Calculated properties

ωB97M-V//ωB97X-D3(BJ) gives loss of C2H4⁺ from gaseous SiH2(C2H4)⁺ to leave neutral SiH2 (remark: not checked against measurements) a dissociation energy at 0 K of 3.72 eV.
r2SCAN-D4//PBE0-D3(BJ) predicts that the gas-phase reaction SnH3(SiMe3) → SnH2 + SiHMe3 (remark: not checked against measurements) has a reaction enthalpy at 298 K of 106.4 kJ/mol.
r2SCAN ΔSCF on r2SCAN+rVV10 geometries predicts that a Si atom (in C2H6ClSi; bonded to 2 C and Cl, and to Co of the surface) of reacted SiMe2Cl2 (split into C2H6ClSi (on Co) and Cl (on Co and Si)) on pristine CoSi2(111) terminated by a complete Si–Co–Si triple layer (coverage 0.91 per nm²) (remark: not checked against measurements; other products may be lower) has a core-level Si 2p3/2 binding-energy shift (relative to Si bonded to 2 C and 2 Cl in gaseous SiMe2Cl2, after adding the adsorbate-free surface's work function) of -2.84 eV, an initial-state part of the Si 2p3/2 shift (relative to Si bonded to 2 C and 2 Cl in gaseous SiMe2Cl2, after adding the adsorbate-free surface's work function) of -0.23 eV and a final-state (screening) part of the Si 2p3/2 shift (relative to Si bonded to 2 C and 2 Cl in gaseous SiMe2Cl2, after adding the adsorbate-free surface's work function) of -2.61 eV.
DD-r2SCAN predicts that Se_Si in Si (net spin 1 μB at charge +1 and 0 μB at charge 0) (remark: from an extrapolated curve; such barriers missed their lab check, and real ones can be far lower) has a classical capture barrier from the configuration-coordinate curves (electron capture at charge +1) of 1.41 eV.
DD-RSH-CAM gives Ca on Sn's site in rutile SnO2 [P42/mnm] an emission width at 300 K (hole capture at charge -1) of 0.68 eV.
r2SCAN+rVV10//rev-vdW-DF2 gives the step in which adsorbed Ir(CH2CHCH2)(CO)3 and adsorbed H react to give adsorbed Ir(CO)3 and adsorbed CH3CHCH2 on Ir(111) (remark: the same calculation in rev-vdW-DF2 missed its lab check; a bond is so stretched that an adsorbate may be little more than its pieces; a ligand is bound by another atom than usual; the saddle is only one stage's, and another may be higher; a lower path, on which other bonds change too, may exist; the barrier may be far too high, as the path may not begin at the reactant's lowest pose; DFT didn't follow the whole path) an activation barrier from the separately adsorbed reactants of 2.02 eV.
ωB97M-V without VV10//ωB97X-D3(BJ) gives gaseous GaClBr (name: bromochlorogallium) (remark: not checked against measurements) a mean static electronic polarizability of 10.3 Å³.
optB88-vdW//rev-vdW-DF2 gives the elementary step MoOCl4* → MoCl4* + O* on Si-terminated MoSi2(10-11) (hexagonal phase) (remark: this method puts whole depositions too far uphill; the surface itself rearranges) a reaction energy (each species adsorbed separately) of 0.08 eV.
rev-vdW-DF2 predicts that cleavage of fluorine from surface-bound SiCl2F, with SiCl2 and F both staying adsorbed, on Mo3Si(110) terminated by silicon (remark: not checked against measurements) has a reaction energy (each species adsorbed separately) of 0.32 eV.
r2SCAN+rVV10 gives Ag grown pseudomorphically on Hf(0001) (2 monolayers) (remark: the slab's magnetism may be an artefact) a work function of 4.29 eV, a shortest distance from the first layer to substrate Hf of 2.97 Å, a magnitude of the top layer's Hirshfeld spin moment per atom of 0.00 μB and a top layer's d-band centre relative to the Fermi level of -4.10 eV.
rev-vdW-DF2 gives cleavage of iodine from surface-bound NiI2, with NiI and I both staying adsorbed, on NiSi2(111) terminated by silicon (remark: this method puts whole depositions too far uphill) a reaction energy (each species adsorbed separately) of -0.42 eV.
LAK predicts that trigonal Al2MgSi2 [#164] (r2SCAN structure) has a product ρλ of resistivity and mean free path (constant mean free path, along a) of 186 ×10⁻¹⁶ Ω m², a product ρλ of resistivity and mean free path (constant mean free path, along c) of 96.2 ×10⁻¹⁶ Ω m² and a product ρλ of resistivity and mean free path (constant mean free path, from the conductivity's mean over directions) of 142 ×10⁻¹⁶ Ω m².
r2SCAN predicts that HfO2:Nd (6.25 cat%) in the monoclinic P21/c phase with compensating V_O on 1.56% of sites (clamped to the polar phase's (001) plane at +2% biaxial strain, in its own lowest orientation, one quasi-random Hf30Nd2O63 cell) (remark: not checked against measurements) has a mean static permittivity (at fixed strain) of 18.2, a static permittivity normal to the film (at fixed strain, with its long axis in the film's plane and its twofold axis in the film's plane) of 20.6, a mean optical permittivity of 4.50, a lowest principal static permittivity (at fixed strain) of 15.5, a middle principal static permittivity (at fixed strain) of 18.5 and a highest principal static permittivity (at fixed strain) of 20.7.
r2SCAN+rVV10 predicts that a 6-atom Cu cluster on β-Si3N4(0001) with 6.0 Si-H and 6.0 NH per nm² (unreacted with the surface) (remark: this method missed its lab check; rests on an intact structure that is metastable against reacting with the surface; the flat form isn't level) has an energy of the heaped or upright form less the flat-lying form of -0.77 eV.
r2SCAN gives ZrO2 in the tetragonal P42/nmc structure with La replacing 6.25% of the cations, charge-balanced by vacancies on 1.56% of the O sites (clamped to the polar phase's (001) plane at -2% biaxial strain, in its own lowest orientation, one quasi-random Zr30La2O63 cell) (remark: the same calculation in r2SCAN+rVV10 missed its lab check; the tetragonal cell is distorted, and is tetragonal only on average; functionals disagree widely) a mean static permittivity (at fixed strain) of 50.5, a static permittivity normal to the film (at fixed strain, with its fourfold axis along the film's normal) of 20.9, a lowest principal static permittivity (at fixed strain) of 20.8, a middle principal static permittivity (at fixed strain) of 44.3 and a highest principal static permittivity (at fixed strain) of 86.2.
HSE06 on r2SCAN+rVV10 geometries gives vacancy-compensated Mg-doped HfO2 in the antipolar Pbca structure, 3.12% Mg on cation sites, 1.56% V_O on O sites (clamped to the polar phase's (111) plane at -3% biaxial strain, in its own lowest orientation, one quasi-random Hf31MgO63 cell) (remark: not checked against measurements) a computed band gap (counting any defect levels) of 5.55 eV.
PBEsol on rescaled r2SCAN geometries predicts that a suspended 0.57 nm diameter [10-10]-oriented nanowire of hexagonal NTa [#187] (12 atoms per repeat, as Ta6N6) (remark: this method missed its lab check on elements' work functions; counted from a Fermi level inside its gap; run without spin, though it may be magnetic) has a work function of 3.69 eV.
rev-vdW-DF2//r2SCAN+rVV10 predicts that the reaction MoCp2H2 → MoH(C5H5)2* + H* (MoCp2H2 = bis(cyclopentadienyl)dihydridomolybdenum) on clean Pt(111) (1.07 nm² cell) (remark: r2SCAN+rVV10 missed its lab check on barriers; its electronic state is in doubt) has a transition-state energy (relative to the separated reactants) of -1.88 eV.
scalar-relativistic r2SCAN predicts that a neutral Na atom interacting with a neutral Se atom in vacuum (lowest electronic state found, spin-unrestricted) has an expectation value of S² (0.2 Å apart) of 3.75, an expectation value of S² (0.25 Å apart) of 0.75, an expectation value of S² (0.3 Å apart) of 0.75, an expectation value of S² (0.35 Å apart) of 0.75, an expectation value of S² (0.4 Å apart) of 0.76 and an expectation value of S² (0.45 Å apart) of 0.76.
r2SCAN gives a hole-induced peroxide defect (self-trapped holes, net charge +2) in amorphous In-Ga-Zn oxide of atomic ratio In:Ga:Zn = 1:2:1 (on atoms within a few Å of an O site at the top of the valence band, originally bonded to Zn at 1.89 Å, Zn at 1.92 Å, Zn at 1.94 Å, Fermi level at the conduction band minimum, against the perfect film) (remark: a learned potential made the glass; not checked against measurements, and a related check on crystals missed; one site in one model; includes a lasting rearrangement of the glass; the holes would rather be in the valence band) a formation energy (charge +2) of 3.62 eV.
ωB97M-V//ωB97X-D3(BJ) gives the gas-phase dissociation AsH2(NEtMe)⁺ → AsH(NEtMe) + H⁺ (remark: not checked against measurements; the ion is at best metastable) a dissociation energy at 0 K of 8.61 eV.
r2SCAN predicts that an O atom (bonded to 2 In and 1 Ga at 1.85 to 2.11 Å) in amorphous InGaZnO4 of low density (4.75 g/cm³) (defect-free, quenched sample 5) (remark: such values missed their lab check; a learned potential made the glass) has a quadrupole coupling C_Q of ¹⁷O of 5.46 MHz and a field-gradient asymmetry η of 0.36.
HSE06 on r2SCAN geometries gives a Ga atom (neighbours O at 1.85, 1.89 and 1.98 Å; nearest metal Ga at 3.14 Å; 2.42 Å from the defect) with the most spin in its sphere at an O vacancy holding one H (charge 0; as H on metal; the missing O was bonded to 3 Ga; nearest metals Ga at 2.2 Å, Ga at 2.4 Å, Ga at 2.6 Å, Ga at 3.1 Å and Ga at 3.3 Å) in Ga2O3 in the amorphous state (remark: not checked against measurements; a learned potential made the glass; this method's Ga and In couplings were 30 to 70% too small in two measured radicals; the isotropic part lacks core polarization; this form is never the stable one in HSE06) an isotropic ⁶⁹Ga hyperfine coupling of 4618 MHz, a principal ⁶⁹Ga hyperfine value (smallest in size) of 4531 MHz, a principal ⁶⁹Ga hyperfine value (middle in size) of 4532 MHz and a principal ⁶⁹Ga hyperfine value (largest in size) of 4790 MHz.
PBEsol gives Cu in hcp Ru at the symmetric tilt grain boundary with boundary plane (11-23) and rotation axis [1-100] (one solute atom per 0.83 nm²) (remark: only its sign in r2SCAN was checked against measurements) a Rice-Wang change in the work of separation per solute atom (negative if embrittling) (solute left where the cleavage finds it) of -0.91 eV.